PET-MAD-S 1.6 (machine-learned potential) gives MgBeC [#216] a Mg2C–Be2C mixing energy (Fm-3m endmembers as reference) of 232.3 meV atom⁻¹.